Simulation summary

tetragonal Ta2KO5 (space group I41/amd, No. 141)
functional: DFT (r2SCAN)
ΔHf: -2.86 eV/atom

monoclinic Cr2K2O7 (space group Cm, No. 8)
functional: DFT (r2SCAN)
ΔHf: -1.99 eV/atom
lab value: Cr2K2O7 (P-1): formation enthalpy = -1.9424 eV/atom (298.15 K)

rhombohedral NbN (space group R-3m, No. 166)
functional: DFT (r2SCAN)
ΔHf: -1.20 eV/atom
lab value: NbN (hexagonal): formation enthalpy = -56.8 kcal/mol

hexagonal Zn3AgMg2 (space group P63/mmc, No. 194)
functional: DFT (r2SCAN)
ΔHf: -0.17 eV/atom

BiCuOSe (space group P4/nmm)
functional: hybrid DFT (HSE06)
ΔHf: -0.69 eV/atom

CsGeClF2 (space group P21/m)
functional: r2SCAN+rVV10
ΔHf: -2.31 eV/atom

hexagonal Ba4O2Br6 (space group P63mc, No. 186)
functional: r2SCAN+rVV10
ΔHf: -2.47 eV/atom

Ba3Zr2Te2S5 (space group I4/mmm)
functional: r2SCAN+rVV10
ΔHf: -2.08 eV/atom

Na2TiO2S (space group C2/c)
functional: hybrid DFT (HSE06)
ΔHf: -2.19 eV/atom

hexagonal PbF2 (space group P-62c, No. 190)
functional: DFT (r2SCAN)
ΔHf: -2.55 eV/atom
lab value: PbF2 (phase not stated): formation enthalpy = -663 kJ/mol (298 K)

monoclinic Y5As2O10N3 (space group C2/m, No. 12)
functional: r2SCAN+rVV10
ΔHf: -2.73 eV/atom

orthorhombic AgLiI2 (space group Pmc21, No. 26)
functional: r2SCAN+rVV10
ΔHf: -0.80 eV/atom